Ba3Rh2In4 (space group C2/m) by DFT-r2SCAN -> interband ε2 (3 eV) 7.8, interband ε2 (5 eV) 5.1
C4H10CdCl4F6N2 (space group C2/c) by r2SCAN+rVV10 shifted to the HSE06 gap -> refractive index at long wavelengths 1.61, electronic permittivity 2.59, refractive index at 589 nm 1.63, birefringence at long wavelengths 0.023, birefringence at 589 nm 0.024, Abbe number 48
SnZn2Au8 (space group C2/m, monoclinic) by DFT-r2SCAN -> mean interband ε2 from 800 to 2500 nm 55
NpAg3Se4 (space group C2/m, monoclinic) by DFT-r2SCAN -> calculated band gap 0.0 eV
La6Ge2SeS3 (space group C2/m, monoclinic) by r2SCAN+rVV10 -> nearest neighbours (La–Ge) 2.97 Å, nearest neighbours (La–S) 2.98 Å, nearest neighbours (La–Se) 3.07 Å
BiBa3P (space group P21/c, monoclinic) by r2SCAN+rVV10 -> volume 40 Å³ per atom
CuLuO2 (space group R-3m, rhombohedral) by DFT-r2SCAN -> hole mass (in the ab plane) 2.0 m_e, hole mass (along c) 6.8 m_e
6H-perovskite Ir2NiBa3O9 by r2SCAN+U -> plasma frequency 1.13 eV, rms Fermi velocity 1.18 ×10⁵ m/s, resistivity times mean free path 52.5 ×10⁻¹⁶ Ω m², lowest plasma frequency 0.56 eV, highest plasma frequency 1.79 eV, resistivity times mean free path along best axis 22.6 ×10⁻¹⁶ Ω m²
Ca5BaTe6 (space group C2/m, monoclinic) by r2SCAN+rVV10 -> bulk over shear modulus 1.59, longitudinal sound speed 4.01 km/s, transverse sound speed 2.34 km/s, mean sound speed 2.60 km/s, Debye temperature 239 K, minimum lattice thermal conductivity 0.46 W/(m K)
CuRbBr6 (space group P-1, triclinic) by r2SCAN+rVV10 shifted to the HSE06 gap -> calculated onset above band gap 0.26 eV, onset of direct absorption at 10 per μm 1.00 eV, direct absorption at 589 nm 23 per μm, efficiency of an ideal solar cell 0.5 μm thick by direct absorption 19.1 %
Bi2YbO4I (space group P4/mmm, tetragonal) by DFT-HSE06 -> calculated least direct gap 2.22 eV
C21H10BrClMnNO4 (space group P-1, triclinic) by r2SCAN+rVV10 -> nearest neighbours (H–C) 1.08 Å, nearest neighbours (C–O) 1.15 Å, nearest neighbours (N–C) 1.30 Å, nearest neighbours (C–C) 1.38 Å, nearest neighbours (C–Cl) 1.73 Å, nearest neighbours (Mn–C) 1.78 Å
PdCuSr2O4 (space group P4/mmm, tetragonal) by r2SCAN+U -> quadrupole coupling size (Cu) 34.4 MHz, highest NQR line (Cu) 17.2 MHz, field gradient Vzz (O) 14.5 ×10²¹ V/m², field gradient's asymmetry (O) 0.30, quadrupole coupling size (O) 8.95 MHz, highest NQR line (O) 2.64 MHz
PdIrYCa (space group F-43m, cubic) by DFT-r2SCAN -> absorption of a small sphere in water (400 to 700 nm) 27 μm²/μm³, absorption of a small sphere in water (700 to 1350 nm) 4.1 μm²/μm³
V4Ti (space group P42/mnm, tetragonal) by DFT-r2SCAN -> states at the Fermi level 1.05 per eV per atom
LaNaRbBr5 (space group C2/c, monoclinic) by r2SCAN+rVV10 -> band centre from the valence band top (filled shells, Br 4p) -0.94 eV